Crystal, Symmetry, Case, Theory, Remark, Result, measured
Co2Fe3Ni2, Cm, under biaxial strain of +1.5% in the (010) plane, MACE-MPA-0 (machine-learned potential), -, energy relative to the unstrained structure 5.392 meV atom⁻¹; mean biaxial stress (tension positive) 4.834 GPa, -
GaIn3Se2Te2, P3m1, under biaxial strain of -2.4% in the (0001) plane, PBE+D3(BJ), -, energy relative to the unstrained structure 7.878 meV atom⁻¹; mean biaxial stress (tension positive) -1.772 GPa, -
NbP2Ta, Imm2, under biaxial strain of +1% in the (001) plane, PBE, -, maximum first-shell bond length around tantalum 2.559 Å; lattice strain Δd/d_0 of the (001) planes -0.899 %, -
Al2AsP, R3m, -, PBE+D3, -, volume per atom 21.9 Å3/atom, -
NaCoCl3, Cmcm, +0.8% biaxial strain in the (001) plane, PBEsol, -, largest local spin magnetic moment μ_spin 2.466 Bohr magnetons, -
WMo, Cmme, at 12 GPa, vdW-DF-cx, -, volume per atom 15.1 Å3/atom, -
CdHfO3 (cadmium hafnate), C2/m, -, mBJ, -, calculated E_g 4.47 eV, -
CrN2Zr, P-6m2, -, SevenNet-0 (machine-learned potential), -, frequency of the lowest Γ-point optical mode (negative values denote imaginary frequencies) -214.3 cm-1, -
cubic ZrO2, Fm-3m, -, r2SCAN+rVV10, doubtful: it includes the strain energy of another functional's geometry, enthalpy of formation -3.82 eV/atom, "ZrO2 (α, P21/c): formation enthalpy -1097.5 kJ/mol (298 K)"
HfWO5, Pm, +1% biaxial strain in the (100) plane, PBE, -, energy relative to the unstrained structure 1.606 meV atom⁻¹; mean biaxial stress (tension positive) 2.067 GPa, -
In2GaP3, Cm, P1 order, r2SCAN, doubtful: it includes the strain energy of another functional's geometry, enthalpy of formation -0.39 eV/atom, -
wurtzite copper(I) chloride, -, uniaxial strain ∥ [1-100]: +1.6%, revPBE, -, frequency of the lowest Γ-point optical mode (negative values denote imaginary frequencies) 31.55 cm-1, -